Crystal, Symmetry, Method, Result
C6H10O5, C2, r2SCAN+rVV10, mean Bader basin volume V_Bader of C 6.6 Å³; mean Bader basin volume V_Bader of H 4.7 Å³; mean Bader basin volume V_Bader of O 15.2 Å³
Na3Co(NO2)6, R-3, r2SCAN+U, mean Bader basin volume V_Bader of Na 8.5 Å³; mean Bader basin volume V_Bader of Co 8.1 Å³; mean Bader basin volume V_Bader of N 7.3 Å³; mean Bader basin volume V_Bader of O 15.1 Å³
Y2Pd3AuGa4, P-4m2, r²SCAN, mean Bader basin volume V_Bader of Y 16.3 Å³; mean Bader basin volume V_Bader of Pd 22.2 Å³; mean Bader basin volume V_Bader of Au 23.6 Å³; mean Bader basin volume V_Bader of Ga 15.9 Å³
Sc6NiZn5, Cmmm, r²SCAN, mean Bader basin volume V_Bader of Sc 12.0 Å³; mean Bader basin volume V_Bader of Ni 24.3 Å³; mean Bader basin volume V_Bader of Zn 23.8 Å³
La2Rh3Ga2, Cmcm, r²SCAN, mean Bader basin volume V_Bader of La 21.1 Å³; mean Bader basin volume V_Bader of Rh 22.5 Å³; mean Bader basin volume V_Bader of Ga 15.7 Å³
YZr3Al8, R3m, r²SCAN, mean Bader basin volume V_Bader of Y 15.9 Å³; mean Bader basin volume V_Bader of Zr 18.0 Å³; mean Bader basin volume V_Bader of Al 18.6 Å³
Ca3Cu2Ga7, R-3m, r²SCAN, mean Bader basin volume V_Bader of Ca 14.2 Å³; mean Bader basin volume V_Bader of Cu 15.9 Å³; mean Bader basin volume V_Bader of Ga 20.9 Å³
HfTi2Se, Cmcm, r²SCAN, mean Bader basin volume V_Bader of Hf 19.0 Å³; mean Bader basin volume V_Bader of Ti 14.3 Å³; mean Bader basin volume V_Bader of Se 21.9 Å³
Cs3BO3, Pbam, r²SCAN, mean Bader basin volume V_Bader of Cs 34.1 Å³; mean Bader basin volume V_Bader of B 1.9 Å³; mean Bader basin volume V_Bader of O 18.1 Å³
Na4UHf3S8, R-3m, r²SCAN, mean Bader basin volume V_Bader of Na 8.9 Å³; mean Bader basin volume V_Bader of U 19.8 Å³; mean Bader basin volume V_Bader of Hf 13.5 Å³; mean Bader basin volume V_Bader of S 28.6 Å³
BaCo(SeO3)2, Pnma, r2SCAN+U, mean Bader basin volume V_Bader of Ba 25.1 Å³; mean Bader basin volume V_Bader of Co 9.3 Å³; mean Bader basin volume V_Bader of Se 14.5 Å³; mean Bader basin volume V_Bader of O 14.6 Å³
PtAuIn4, P4/mmm, r²SCAN, mean Bader basin volume V_Bader of Pt 25.8 Å³; mean Bader basin volume V_Bader of Au 26.5 Å³; mean Bader basin volume V_Bader of In 20.9 Å³
Tl2PbO4, Fd-3m, r²SCAN, mean Bader basin volume V_Bader of Tl 16.4 Å³; mean Bader basin volume V_Bader of Pb 25.6 Å³; mean Bader basin volume V_Bader of O 14.5 Å³
Ca3Pd2Sn3, C2/m, r²SCAN, mean Bader basin volume V_Bader of Ca 14.9 Å³; mean Bader basin volume V_Bader of Pd 25.2 Å³; mean Bader basin volume V_Bader of Sn 34.9 Å³
ordered LiTa0.5Nb0.5IrAl, P-4m2, r²SCAN, mean Bader basin volume V_Bader of Li 3.0 Å³; mean Bader basin volume V_Bader of Ta 15.2 Å³; mean Bader basin volume V_Bader of Nb 14.8 Å³; mean Bader basin volume V_Bader of Ir 32.0 Å³; mean Bader basin volume V_Bader of Al 7.7 Å³
Ca2YMn3O9, Pnma, r2SCAN+U, mean Bader basin volume V_Bader of Ca 11.0 Å³; mean Bader basin volume V_Bader of Y 11.8 Å³; mean Bader basin volume V_Bader of Mn 6.8 Å³; mean Bader basin volume V_Bader of O 11.7 Å³
MnRh5Ir2, I4/mmm, r²SCAN, mean Bader basin volume V_Bader of Mn 10.1 Å³; mean Bader basin volume V_Bader of Rh 14.3 Å³; mean Bader basin volume V_Bader of Ir 14.6 Å³
Na2CeP2, P-3m1, r²SCAN, mean Bader basin volume V_Bader of Na 10.2 Å³; mean Bader basin volume V_Bader of Ce 20.7 Å³; mean Bader basin volume V_Bader of P 39.0 Å³
YZr2Ni, P4mm, r²SCAN, mean Bader basin volume V_Bader of Y 19.2 Å³; mean Bader basin volume V_Bader of Zr 23.2 Å³; mean Bader basin volume V_Bader of Ni 21.6 Å³
RuP3O9, C2/c, r²SCAN, mean Bader basin volume V_Bader of Ru 12.0 Å³; mean Bader basin volume V_Bader of P 2.8 Å³; mean Bader basin volume V_Bader of O 15.4 Å³
Sr3LaMn2W2O12, P21, r2SCAN+U, mean Bader basin volume V_Bader of Sr 16.0 Å³; mean Bader basin volume V_Bader of La 17.9 Å³; mean Bader basin volume V_Bader of Mn 9.5 Å³; mean Bader basin volume V_Bader of W 9.0 Å³; mean Bader basin volume V_Bader of O 13.2 Å³
TbRh3C, Pm-3m, r²SCAN, mean Bader basin volume V_Bader of Tb 14.5 Å³; mean Bader basin volume V_Bader of Rh 16.4 Å³; mean Bader basin volume V_Bader of C 7.7 Å³
La4Cu3Au, Pmm2, r²SCAN, mean Bader basin volume V_Bader of La 25.7 Å³; mean Bader basin volume V_Bader of Cu 24.3 Å³; mean Bader basin volume V_Bader of Au 30.8 Å³
NaBC6H3F5, P21, r2SCAN+rVV10, mean Bader basin volume V_Bader of Na 9.0 Å³; mean Bader basin volume V_Bader of B 3.3 Å³; mean Bader basin volume V_Bader of C 8.8 Å³; mean Bader basin volume V_Bader of H 10.4 Å³; mean Bader basin volume V_Bader of F 15.0 Å³